[r2SCAN+U] MgCoCr4O8 [F-43m], at 300 K: lattice heat conductivity = 49 W/mK, lattice thermal conductivity κl in the absence of isotopic disorder = 50 W/mK, phonon thermal conductivity κph in grains of size 100 nm = 17 W/mK, phonon thermal diffusivity Dph = 17 mm²/s, constant-volume volumetric heat capacity ρc_v = 2.86 MJ/(m³ K), heat-capacity-weighted anharmonic linewidth-to-frequency ratio in percent = 0.43